Simulation summary

At the r2SCAN+rVV10 level, an I atom (bonded to Si, and to Co of the surface) of intact adsorbed SiI4 on pristine CoSi2(111) terminated by a complete Si–Co–Si triple layer (coverage 0.91 per nm²) (remark: at best metastable, as a reacted form is lower) shows a bonded I–Si distance of 2.60 Å, an iodine–cobalt bond distance to the surface of 2.71 Å and a z − z(top heavy atom of the adsorbate-free surface) of 2.3 Å.
According to r2SCAN+rVV10, an I atom (bonded to Si, and to Si of the surface; one of 2 alike) of intact adsorbed SiH2I2 on clean (0001) surface of β-Si3N4 (coverage 0.67 per nm²) (remark: the surface is metastable, as it has a lower form; at best metastable, as a reacted form is lower) has a bonded I–Si distance of 2.49 Å, an iodine–silicon bond distance to the surface of 2.74 Å and a z − z(top heavy atom of the adsorbate-free surface) of 1.9 Å.